Computed values

Calculations on Li substituting for W in WP2 (space group Cmc21) (25% Li) with DFT (r2SCAN) yield an electronic density of states near the Fermi level (within about 0.4 eV) of 0.237 states/eV per atom.